Computed values

crystal, space group, functional, result
Na4SI2, I4/mmm, HSEsol, magnetic moment per atom 0.00 μ_B/atom
Tl₃BiTe₃, #160, r²SCAN+rVV10, K0 20 GPa
BaSc₂OF₆, #65, hybrid DFT (HSE06), calculated Eg^dir 6.42 eV
UGeSe, #139, DFT (r2SCAN), ΔHf -1.08 eV/atom
SrBeSi₂N₄, #190, evGW0, calculated bandgap 4.91 eV
CeVGe₃, #194, DFT (r2SCAN), crystal density 7.27 g/cm^3; energy relative to competing phases -31 meV/atom; cohesive energy per atom 4.64 eV/atom; total density of states (TDOS) at EF 0.38 per eV per atom
CrGe₃Te₂, #166, r²SCAN+rVV10, V/N 25.0 Å^3/atom
LiLaGe, #194, DFT (r2SCAN), crystal density 5.12 g/cm^3; cohesive energy per atom 3.90 eV/atom; total density of states (TDOS) at EF 0.11 per eV per atom